1. MgRhSb (F-43m), (110) surface, 6.6 Å film: HSE06 calculated band gap 0.00 eV
2. W3S5Te (Cm): rev-vdW-DF2 calculated band gap 0.81 eV